DFT-PBEsol gives Rb2SnPbAsBi [Cm, #8] an enthalpy of formation of -0.27 eV atom⁻¹. DFT-PBEsol predicts that Y6ScGaN8 [P2/m] has an enthalpy of formation of -1.63 eV atom⁻¹. hybrid DFT (HSE06) predicts that AcFeO6Br [P312, #149] (remark: doubtful: it includes the strain energy of another functional's geometry) has an enthalpy of formation of -1.12 eV atom⁻¹. SevenNet-l3i5 (machine-learned potential) gives MnNi3Te2Se2 [Cmm2] an enthalpy of formation of -0.27 eV atom⁻¹. PET-OMAD-S (machine-learned potential) predicts that Pb2Pt2SSe3 [P4mm, #99] has an enthalpy of formation of -0.26 eV atom⁻¹. PET-OMAD-S (machine-learned potential) gives YGaGe [P63/mmc, #194] an enthalpy of formation of -0.67 eV atom⁻¹. DFT (r2SCAN) predicts that Ti6Nb3FeCo2 [Cmmm, #65] (remark: doubtful: it includes the strain energy of another functional's geometry) has an enthalpy of formation of -0.13 eV atom⁻¹. DFT (LDA) predicts that CsNaO8BrCl [R3m, #160] has an enthalpy of formation of -0.76 eV atom⁻¹.